Calculated properties

| compound | space group | functional | remark | total magnetic moment per atom [μB/atom] |
|---|---|---|---|---|
| cubic cobalt arsenic sulfide (CoAsS) | P2_13 | r²SCAN | - | 0.00 |
| rhombohedral mercury titanate (HgTiO3) | R-3 | r2SCAN+U | - | 0.00 |
| orthorhombic MnFe4Te4 | Pmm2 | r²SCAN | - | 0.00 |
| tetragonal CdGaAlSnP4 | I-4 | HSE06 | - | 0.00 |
| tetragonal TaNiB2 | I4_1/amd | r²SCAN | the magnetic order is undecided | 0.00 |
| BaLaPd4Si4 | P4/mmm | r²SCAN | - | 0.00 |
| PbPtF6 | R-3 | r2SCAN+rVV10 | - | 0.00 |
| trigonal PdTi8As4Te8 | P3m1 | r²SCAN | - | 0.00 |